r2SCAN meta-GGA predicts that VCr2B2 (space group Pmma) has an average volume per atom of 9.4 Å3/atom.
r2SCAN meta-GGA gives K2Au15Pb2 (space group R-3m) an average volume per atom of 21.0 Å3/atom.
r2SCAN meta-GGA gives L12 Ni3In an average volume per atom of 12.7 Å3/atom.
vdW-DF-cx gives bismuth monobromide (BiBr) (space group C2/m) an average volume per atom of 33.9 Å3/atom.
HSE06+D3 gives CrMoCl6 (space group Fdd2) a calculated minimum direct band gap of 2.58 eV and a crystallographic density Dx of 3.26 g/cc.
r2SCAN meta-GGA predicts that Rb2NaFe2S4 (space group C2/m) has an average volume per atom of 26.2 Å3/atom.
r2SCAN+rVV10 gives CsRbIn2I6 (space group Fm-3m) an average volume per atom of 43.8 Å3/atom.
r2SCAN+rVV10 predicts that TiMn2Pt3Sb3 (space group Imm2) has a ΔEf of -0.70 eV/atom.
HSE06 hybrid DFT gives Cs2PbF6 (space group P-3m1) a calculated energy gap of 5.80 eV.
r2SCAN meta-GGA predicts that Sr3Al2Ge2 (space group Immm) has a ΔEf of -0.60 eV/atom.
r2SCAN meta-GGA gives OsIrB2 (space group P-6m2) an elastic shear modulus of 128.4 GPa and an elastic modulus of 343 GPa.
HSE06 hybrid DFT predicts that Bi2Ge5Te8 (space group P-3m1) has a calculated energy gap of 0.78 eV.
HSE06 hybrid DFT predicts that MoPO4 (space group Cmcm) has a maximum local moment m_max of 1.69 μ_B, a net magnetization of 0.00 T and an E(lowest non-FM order) − E(FM) of -65 meV per magnetic atom.
r2SCAN meta-GGA gives CaIr4Ga4 (space group I4/mmm) an average volume per atom of 16.2 Å3/atom.
DFT (PBE) predicts that Rb2Mn5Te6 (space group F222) has a maximum local moment m_max of 4.03 μ_B, a net magnetization of 0.13 T and an E(lowest non-FM order) − E(FM) of -415 meV per magnetic atom.
r2SCAN meta-GGA gives Nb4Co7Ga4 (space group I-42m) a crystallographic density Dx of 8.76 g/cc, an energy relative to the most stable decomposition products of 48 meV/atom, a cohesion energy of 4.98 eV/atom and a DOS at the Fermi level of 0.56 per eV per atom.
r2SCAN meta-GGA predicts that lithium tetrachlorozincate (Li2ZnCl4) (space group I-42m) has a high-frequency dielectric constant ε∞ (r2SCAN) of 2.61.
HSEsol predicts that CsCdSb (space group P63/mmc) has a net magnetic moment μ of 0.00 μB per atom.
r2SCAN meta-GGA gives FeScTiS4 (space group Imma) a maximum local moment m_max of 3.24 μ_B, a net magnetization of 0.26 T, a magnitude of the spin polarisation of the Fermi-level density of states of 100 % and an E(lowest non-FM order) − E(FM) of 20 meV per magnetic atom.
HSE06 hybrid DFT predicts that KLaNb2O7 (space group Amm2) has a calculated minimum direct band gap of 3.30 eV.
r2SCAN+rVV10 gives cesium calcium chloride (CsCaCl3) (space group R-3m) a crystallographic density Dx of 2.93 g/cc and a cohesion energy of 4.04 eV/atom. Measurements on CsCaCl3 (Pm-3m) find a density of 2.9 g/cm³.
r2SCAN+rVV10 predicts that LaOs2Be2 (space group I4/mmm) has a maximum local moment m_max of 0.22 μ_B, a net magnetization of 0.00 T, a magnitude of the spin polarisation of the Fermi-level density of states of 0.0 % and an E(lowest non-FM order) − E(FM) of -2 meV per magnetic atom.
HSE06 hybrid DFT gives CsLuZnS3 (space group Cmcm) a calculated energy gap of 3.73 eV.
r2SCAN+rVV10 gives Rb2TeBr2F4 (space group I4/mmm) a crystallographic density Dx of 3.70 g/cc, an energy relative to the most stable decomposition products of 74 meV/atom and a cohesion energy of 3.33 eV/atom.